| compound | system | theory | remark | result |
|---|---|---|---|---|
| hydroxylated anatase TiO2(001) at a terminal OH coverage of 4.7 nm⁻² | Si atom (bonded to 2 H and 2 Cl, and to O of the surface) of intact adsorbed SiH2Cl2, 0.78 nm⁻² coverage | PBEsol ΔSCF on r²SCAN+rVV10 geometries | not checked against measurements; the real surface's full reconstruction is left out; partly dissociated, with a bond stretched by over 18% | Si 2p3/2 core-electron binding energy shift (ΔCEBE) from Si attached to 2 H and 2 Cl in an isolated SiH2Cl2 molecule -1.31 eV |
| adsorbate-free Ge(100) with buckled Ge-Ge dimers in a p(2×2) arrangement | Si atom (in SiH3; bonded to 3 H, and to Ge of the surface) of the adsorbed product of the step SiH3(NiPr2) → SiH3* + NiPr2*, 0.78 nm⁻² coverage | HSE06 ΔSCF on r²SCAN+rVV10 geometries | not checked against measurements; the product may have lower forms | Si 2p3/2 XPS chemical shift vs. the Si atom bonded to 3 H and N in the free SiH3(NiPr2) molecule -1.73 eV |
| TiN(111), with a full layer of O in the places of the next N, and H on one O in three | Si atom (in Cl5Si2; bonded to 3 Cl and Si) of the adsorbed product of the step O-H* + Si2Cl6 → O-Si(SiCl3)Cl2* + HCl (SiCl3 = trichlorosilyl), coverage 1.08 per nm² | r²SCAN ΔSCF on r²SCAN+rVV10 geometries | not checked against measurements; an idealized termination; the product may have lower forms | Si 2p3/2 CLS (reference: Si bonded to 3 Cl and Si in Si2Cl6 gas, adsorbate-free surface WF added) -2.49 eV; Si 2p3/2 core-level shift in the initial-state approximation (referenced to Si bonded to 3 Cl and Si in gas-phase Si2Cl6, with the pre-adsorption work function added) -0.79 eV; Si 2p3/2 binding-energy shift due to final-state screening (relative to Si with bonds to 3 Cl and Si in Si2Cl6 vapour, after adding the adsorbate-free surface's work function) -1.70 eV |
| Ta(110) (clean surface) | Si atom (in SiH; bonded to H, and to 4 Ta of the surface) of reacted SiH4 (split into SiH (on Ta) and 3 × H (on Ta)), 0.81 nm⁻² coverage | PBEsol ΔSCF on r²SCAN+rVV10 geometries | not checked against measurements; other products may be lower | XPS chemical shift of Si 2p3/2 vs. Si bonded to 4 H in SiH4(g) (adsorbate-free surface work function added) -3.73 eV |
| fluorinated wurtzite ZnO(10-10) (F coverage 11.9 nm⁻²) | Si atom (in Cl2HSi; bonded to H and 2 Cl, and to O of the surface) of reacted SiHCl3 (split into Cl2HSi (on O) and Cl (on Zn)), 0.75 nm⁻² coverage | PBEsol ΔSCF on r²SCAN+rVV10 geometries | not checked against measurements; the surface is metastable, as it has a lower form; other products may be lower | EB(Si 2p3/2) − EB(Si 2p3/2 of gaseous SiHCl3, site bonded to H and 3 Cl) -0.22 eV |
| GaN(0001) slab with a mixed top termination of 75% Ga–OH and 25% Ga–H2O | Si atom (in Cl5Si2; bonded to 3 Cl and Si) of the adsorbed product of the step O-H* + Si2Cl6 → O-Si(SiCl3)Cl2* + HCl (SiCl3 = trichlorosilyl), 0.95 nm⁻² coverage | PBEsol ΔSCF on r²SCAN+rVV10 geometries | not checked against measurements; the slab has an unscreened polarization field; the surface is metastable, as it has a lower form; the product may have lower forms | BE(Si 2p3/2) − BE(Si 2p3/2, Si bonded to 3 Cl and Si in Si2Cl6 gas) -1.72 eV |
| clean, distorted cubic TaN(100) surface | Si atom (bonded to 4 Cl, and to Ta of the surface) of intact adsorbed SiCl4, 0.65 nm⁻² coverage | r²SCAN ΔSCF on r²SCAN+rVV10 geometries | not checked against measurements; the thin slab distorts; the surface is metastable, as it has a lower form; partly dissociated, with a bond stretched by over 18%; the slab is probably too thin, so it may be 0.4 eV off; at best metastable, as a reacted form is lower | XPS chemical shift of Si 2p3/2 vs. Si bonded to 4 Cl in SiCl4(g) (adsorbate-free surface work function added) -5.07 eV; initial-state Si 2p3/2 binding energy shift (vs. Si bound to 4 Cl in gaseous SiCl4, work function of the adsorbate-free surface added) -1.89 eV; final-state (FS) term of the Si 2p3/2 CLS (ref. Si bound to 4 Cl in SiCl4 gas, adsorbate-free surface WF added) -3.18 eV |
| bare Si0.5Ge0.5(100) slab with surface dimers buckled in a p(2 × 2) pattern | Si atom (in ClH2Si; bonded to 2 H and Cl, and to Ge of the surface) of reacted SiH2Cl2 (split into ClH2Si (on Ge) and Cl (on Si)), 0.82 nm⁻² coverage | PBEsol ΔSCF on r²SCAN+rVV10 geometries | not checked against measurements; one random arrangement of the alloy; other products may be lower | Si 2p3/2 core-electron binding energy shift (ΔCEBE) from Si attached to 2 H and 2 Cl in an isolated SiH2Cl2 molecule -2.91 eV |
| bare (0001)-oriented slab of hexagonal La2O3 | Si atom (in ClH2Si; bonded to 2 H and Cl, and to O of the surface) of reacted SiH2Cl2 (split into ClH2Si (on La and O) and Cl (on La)), 0.83 nm⁻² coverage | PBEsol ΔSCF on r²SCAN+rVV10 geometries | not checked against measurements; other products may be lower; a little less sure, as it converged slowly | Si 2p3/2 core-electron binding energy shift (ΔCEBE) from Si attached to 2 H and 2 Cl in an isolated SiH2Cl2 molecule -2.42 eV |
| 0.25 ML O(fcc)/Ir(111)-(2×2) | Si atom (bonded to C and 3 Cl) of intact adsorbed SiMeCl3, 0.98 nm⁻² coverage | r²SCAN ΔSCF on r²SCAN+rVV10 geometries | not checked against measurements; at best metastable, as a reacted form is lower | core-level Si 2p3/2 binding-energy shift (relative to Si bonded to C and 3 Cl in gaseous SiMeCl3, after adding the adsorbate-free surface's work function) -0.91 eV; initial-state part of the Si 2p3/2 shift (relative to Si bonded to C and 3 Cl in gaseous SiMeCl3, after adding the adsorbate-free surface's work function) 0.91 eV; final-state (screening) part of the Si 2p3/2 shift (relative to Si bonded to C and 3 Cl in gaseous SiMeCl3, after adding the adsorbate-free surface's work function) -1.82 eV |
| clean β-Si3N4(0001) slab | Si atom (in C6H17N2Si; bonded to 2 C and 2 N, and to N of the surface) of reacted SiMe2(NMe2)2 (split into C6H17N2Si (on N and Si) and H (on N)), 0.67 nm⁻² coverage | r²SCAN ΔSCF on r²SCAN+rVV10 geometries | not checked against measurements; the surface is metastable, as it has a lower form; other products may be lower | change in Si 2p3/2 binding energy from that of Si bonded to 2 N and 2 C in bis(dimethylamino)dimethylsilane (BDMADMS) vapour 1.65 eV; initial-state part of the Si 2p3/2 shift (relative to Si bonded to 2 N and 2 C in gaseous SiMe2(NMe2)2) 3.21 eV; final-state (screening) part of the Si 2p3/2 shift (relative to Si bonded to 2 N and 2 C in gaseous SiMe2(NMe2)2) -1.56 eV |
| Ru(0001), with a full layer of H in fcc hollows | Si atom (bonded to 4 H, and to 3 Ru of the surface) of intact adsorbed SiH3, coverage 0.99 per nm² | r²SCAN ΔSCF on r²SCAN+rVV10 geometries | not checked against measurements; a bond of the surface opens | XPS chemical shift of Si 2p3/2 vs. Si bonded to 4 H in SiH4(g) (adsorbate-free surface work function added) -2.12 eV; initial-state Si 2p3/2 binding energy shift (vs. Si bound to 4 H in gaseous SiH4, work function of the adsorbate-free surface added) 1.26 eV; final-state (FS) term of the Si 2p3/2 CLS (ref. Si bound to 4 H in SiH4 gas, adsorbate-free surface WF added) -3.38 eV |
| clean monoclinic HfO2(-111) slab | Si atom (in C4H12NSi; bonded to 2 H and N, and to O of the surface) of the adsorbed product of the step SiH2(NEt2)2 → SiH2(NEt2)* + NEt2*, 0.76 nm⁻² coverage | r²SCAN ΔSCF on r²SCAN+rVV10 geometries | not checked against measurements; the product may have lower forms | shift in Si 2p3/2 binding energy from Si bonded to 2 H and 2 N in gas-phase SiH2(NEt2)2 0.73 eV; initial-state part of the Si 2p3/2 shift (relative to Si bonded to 2 H and 2 N in gaseous SiH2(NEt2)2) 1.68 eV; final-state (screening) part of the Si 2p3/2 shift (relative to Si bonded to 2 H and 2 N in gaseous SiH2(NEt2)2) -0.95 eV |
| (101) face of alpha-cristobalite SiO2 with 2.4 O-bound trimethylsilyl groups and 2.4 OH groups per square nanometre | Si atom (in a molecule with no bond to the surface; bonded to 4 O) of intact adsorbed Si(OEt)4, 0.61 nm⁻² coverage | r²SCAN ΔSCF on r²SCAN+rVV10 geometries | not checked against measurements; one of several forms of this termination | core-level Si 2p3/2 binding-energy shift (relative to Si bonded to 4 O in gaseous Si(OEt)4) -0.21 eV; initial-state part of the Si 2p3/2 shift (relative to Si bonded to 4 O in gaseous Si(OEt)4) 0.50 eV; final-state (screening) part of the Si 2p3/2 shift (relative to Si bonded to 4 O in gaseous Si(OEt)4) -0.71 eV |
| amorphous InGaZnO4 with a surface OH density of 6.9 nm⁻² | Si atom (in C2H7NSi; bonded to H and N, and to 2 O of the surface) of the adsorbed product of the step O-H* + O-SiH(NMe2)2* → (O)2SiH(NMe2)* + HNMe2 (earlier: SiH(NMe2)3 binds at O-H and loses NMe2 as HNMe2), 0.86 nm⁻² coverage | r²SCAN ΔSCF on r²SCAN+rVV10 geometries | not checked against measurements; one small patch, and a learned potential made the glass; the surface is metastable, as it has a lower form; the product may have lower forms | shift in Si 2p3/2 binding energy relative to Si bonded to H and 3 N in SiH(NMe2)3 gas -0.20 eV; initial-state part of the Si 2p3/2 shift (relative to Si bonded to H and 3 N in gaseous SiH(NMe2)3) 0.49 eV; final-state (screening) part of the Si 2p3/2 shift (relative to Si bonded to H and 3 N in gaseous SiH(NMe2)3) -0.69 eV |
| F–Si(100)(2×1) with one Si–F bond per dimer atom | Si atom (in H8NSi3; bonded to 3 H and N; one of 2 alike) of reacted trisilylamine (split into FH8NSi3 (with F from the slab, with no bond to the surface) and H (on Si)), 0.85 nm⁻² coverage | HSE06 ΔSCF on r²SCAN+rVV10 geometries | not checked against measurements; other products may be lower | Si 2p3/2 XPS chemical shift vs. the Si atom bonded to 3 H and N in the free SiH3(NSi2H6) molecule -0.27 eV |
| Pt(111) (clean surface) | Si atom (in SiH; bonded to H, and to 3 Pt of the surface) of reacted SiH4 (split into SiH (on Pt) and 3 × H (on Pt)), 0.94 nm⁻² coverage | PBEsol ΔSCF on r²SCAN+rVV10 geometries | not checked against measurements; other products may be lower | XPS chemical shift of Si 2p3/2 vs. Si bonded to 4 H in SiH4(g) (adsorbate-free surface work function added) -1.48 eV |
| bare AlN(10-10) surface | Si atom (in H7NSi3; bonded to 3 H and N) of reacted trisilylamine (split into H7NSi3 (on N) and 2 × H (on Al)), 1.08 nm⁻² coverage | r²SCAN ΔSCF on r²SCAN+rVV10 geometries | not checked against measurements; other products may be lower | Si 2p3/2 XPS chemical shift vs. the Si atom bonded to 3 H and N in the free SiH3(NSi2H6) molecule -0.86 eV; Si 2p3/2 initial-state shift with respect to Si bound to 3 H and N in the gas-phase SiH3(NSi2H6) molecule 0.15 eV; screening contribution to the Si 2p3/2 CLS relative to gas-phase SiH3(NSi2H6) (Si bonded to 3 H and N) -1.01 eV |
| amorphous Ta2O5 with 4.7 OH per nm² | Si atom (in Cl3Si; bonded to 3 Cl, and to O of the surface) of reacted SiCl4 (split into Cl3Si (on O) and Cl (with no bond to the surface)), coverage 0.79 per nm² | HSE06 ΔSCF on r²SCAN+rVV10 geometries | not checked against measurements; one small patch, and a learned potential made the glass; the surface is metastable, as it has a lower form; other products may be lower | ΔEB(Si 2p3/2) relative to Si bound to 4 Cl in SiCl4(g) -2.64 eV |
| Rh(111) (clean surface) | Si atom (in Cl2Si; bonded to 2 Cl, and to 3 Rh of the surface) of reacted SiHCl3 (split into Cl2Si (on Rh), H (on Rh) and Cl (on Rh)), 1.01 nm⁻² coverage | RPBE ΔSCF on r²SCAN+rVV10 geometries | not checked against measurements; other products may be lower | EB(Si 2p3/2) + φ(adsorbate-free surface) − EB(Si 2p3/2 of gaseous SiHCl3, site bonded to H and 3 Cl) -4.00 eV |
| W(110), with half a layer of O in threefold hollows (2×1) | Si atom (in C3H9Si; bonded to 3 C, and to O of the surface) of the adsorbed product of the step SiMe3(NMe2) → SiMe3* + NMe2*, coverage 0.88 per nm² | r²SCAN ΔSCF on r²SCAN+rVV10 geometries | not checked against measurements; the product may have lower forms | core-level Si 2p3/2 binding-energy shift (relative to Si bonded to N and 3 C in gaseous SiMe3(NMe2), after adding the adsorbate-free surface's work function) 0.41 eV; initial-state part of the Si 2p3/2 shift (relative to Si bonded to N and 3 C in gaseous SiMe3(NMe2), after adding the adsorbate-free surface's work function) 2.06 eV; final-state (screening) part of the Si 2p3/2 shift (relative to Si bonded to N and 3 C in gaseous SiMe3(NMe2), after adding the adsorbate-free surface's work function) -1.65 eV |
| amorphous Al2O3 with a surface OH density of 7.2 nm⁻² | Si atom (bonded to 3 O and C) of intact adsorbed (3-aminopropyl)triethoxysilane, 0.45 nm⁻² coverage | r²SCAN ΔSCF on r²SCAN+rVV10 geometries | not checked against measurements; one small patch, and a learned potential made the glass; the surface is metastable, as it has a lower form | core-level Si 2p3/2 binding-energy shift (relative to Si bonded to 3 O and C in gaseous APTES) 0.30 eV; initial-state part of the Si 2p3/2 shift (relative to Si bonded to 3 O and C in gaseous APTES) 0.94 eV; final-state (screening) part of the Si 2p3/2 shift (relative to Si bonded to 3 O and C in gaseous APTES) -0.64 eV |
| Pd(111) (clean surface) | Si atom (in SiH; bonded to H, and to 3 Pd of the surface) of reacted SiH4 (split into SiH (on Pd) and 3 × H (on Pd)), 0.95 nm⁻² coverage | RPBE ΔSCF on r²SCAN+rVV10 geometries | not checked against measurements; other products may be lower | XPS chemical shift of Si 2p3/2 vs. Si bonded to 4 H in SiH4(g) (adsorbate-free surface work function added) -2.51 eV |
| clean β-Ga2O3(010) slab | Si atom (in C3H9Si; bonded to 3 C, and to O of the surface) of reacted SiHMe3 (split into C3H9Si (on O) and H (on Ga)), 0.73 nm⁻² coverage | HSE06 ΔSCF on r²SCAN+rVV10 geometries | not checked against measurements; the surface is metastable, as it has a lower form; other products may be lower | core-level Si 2p3/2 binding-energy shift (relative to Si bonded to H and 3 C in gaseous SiHMe3) 0.60 eV |